Calculated properties

DFT (PBE) predicts that a two-dimensional structure of ordered Ta0.5Nb0.5S2 has a density of states within about 0.4 eV of the Fermi level of 0.489 states/eV per atom. r2SCAN meta-GGA gives a (010) slab of AgInSn (Amm2) (3.5 Å film) a work function of 4.06 eV.